DFT results

crystal	space group	method	result
Zn2SnSiN4	I-4	PET-MAD-S 1.6 (machine-learned potential)	formation energy from the elements -0.5 eV per atom
CaZnAsI	R-3m	rVV10	conduction-band effective mass 0.11 mₑ